Simulation summary

Y3Zr2Sb3 in P63/mcm / r²SCAN+rVV10 / modulus of rigidity (G) 52.8 GPa / Young modulus 132 GPa / Poisson's ratio σ 0.25 / density 6.76 g/cm3 / incompressibility K 88.7 GPa / universal anisotropy index A^U 0.27